Calculations on an In atom (bonded to 6 O; to 5 O without the defect; 2.70 Å from the defect) at interstitial H (charge +1; as a hydroxyl; nearest metals In at 2.6 Å, In at 2.6 Å, In at 2.6 Å, In at 2.7 Å and Zn at 2.8 Å) in In-Zn-O in the amorphous phase (In:Zn at. ratio 2:1) with LAK on r2SCAN geometries (remark: such values missed their lab check, which had only other elements; a learned potential made the glass; includes a lasting rearrangement of the glass) yield a quadrupole coupling C_Q of ¹¹⁵In of 257 MHz.
With HSE06 on r2SCAN geometries, we obtain for an In atom (bonded to 6 O; 3.82 Å from the defect) at interstitial H (charge +1; as a hydroxyl; nearest metals Ga at 2.6 Å, In at 2.6 Å, In at 2.8 Å, In at 3.0 Å and In at 3.3 Å) in amorphous In-Ga-Zn-O (In:Ga:Zn = 4:1:1) (remark: such values missed their lab check, which had only other elements; a learned potential made the glass; the structure isn't a minimum in HSE06; includes a lasting rearrangement of the glass) a quadrupole coupling C_Q of ¹¹⁵In of 288 MHz.
Calculations on an In atom (bonded to 5 O and 1 H; to 5 O without the defect; 1.90 Å from the defect) at interstitial H (charge -1; as H on metal; nearest metals In at 1.8 Å, In at 1.9 Å, Zn at 2.2 Å, Zn at 3.5 Å and In at 3.5 Å) in In-Zn-O in the amorphous phase (In:Zn at. ratio 5:1) with r²SCAN (remark: such values missed their lab check, which had only other elements; a learned potential made the glass; usually not the lowest form at this charge) yield a quadrupole coupling C_Q of ¹¹⁵In of -214 MHz and a field-gradient asymmetry η of 0.86.
Calculations on an In atom (bonded to 5 O; 3.95 Å from the defect) at an O vacancy with one H 6.8 Å away (charge +1; as H on metal; the missing O was bonded to 2 In, 1 Ga and 1 Zn; the metals nearest to the vacant site are Zn at 1.9 Å, In at 1.9 Å, Ga at 2.3 Å, In at 2.5 Å and In at 3.4 Å) in amorphous In-Ga-Zn-O (In:Ga:Zn = 3:2:1) with HSE06 on r2SCAN geometries (remark: such values missed their lab check, which had only other elements; a learned potential made the glass; includes a lasting rearrangement of the glass) yield a quadrupole coupling C_Q of ¹¹⁵In of -167 MHz.
With r²SCAN, we obtain for an In atom (bonded to 6 O; 3.39 Å from the defect) at an O vacancy holding one H (charge -1; as H on metal; the missing O was bonded to 1 In and 2 Ga; nearest metals Ga at 1.8 Å, Ga at 2.0 Å, In at 2.4 Å, Ga at 2.8 Å and In at 3.1 Å) in In-Ga-O in the amorphous phase (In:Ga at. ratio 2:1) (remark: such values missed their lab check, which had only other elements; a learned potential made the glass; it may ionize in a larger cell; metals trap two of the electrons, and in HSE06 such forms are almost never as stable as charge +1) a quadrupole coupling C_Q of ¹¹⁵In of 145 MHz and a field-gradient asymmetry η of 0.40.
Calculations on an In atom (bonded to 5 O; to 6 O without the defect; 2.52 Å from the defect) at an O vacancy (charge +2; the missing O was bonded to 1 In and 2 Ga; nearest metals Ga at 1.9 Å, Ga at 2.3 Å, In at 2.5 Å, In at 3.0 Å and Ga at 3.2 Å) in amorphous In-Ga-Zn-O (In:Ga:Zn = 2:3:1) with LAK on r2SCAN geometries (remark: such values missed their lab check, which had only other elements; a learned potential made the glass) yield a quadrupole coupling C_Q of ¹¹⁵In of 198 MHz.